First-principles data

1. hexagonal Co3 Cu5 (P-6m2, no. 187), cell parameters taken from Cu5Al3: PBE mean distance to the nearest neighbour 2.388 Å, mean distance from the Co site to its first shell of neighbours 2.598 Å